Task: estimate the HSE06 result for trigonal ordered Ge₀.₂₅Si₀.₇₅O₂ (P3₂21).
Answer: calculated E_g (direct) 7.03 eV and calculated E_g^SOC 6.97 eV